Calculated properties

| compound | symmetry | system | functional | remark | Hf-177 isotropic HFCC [MHz] | dipolar ¹⁷⁷Hf hyperfine coupling constant T (A∥ = a_iso + 2T) [MHz] |
|---|---|---|---|---|---|---|
| monoclinic hafnium oxide | P21/c | tellurium-for-oxygen substitution, charge -1, spin 1/2, on the O site with 3 Hf at a mean 2.08 Å, about C1 symmetry, nucleus: Hf with 7 O at 2.04 to 2.28 Å, 3.03 Å from the atom with the most spin | r²SCAN on HSE06 geometries | hardly checked against measurements for such a metal; the orbital term is left out, and may be large; the isotropic part lacks core polarization | -27.8 | 5.42 |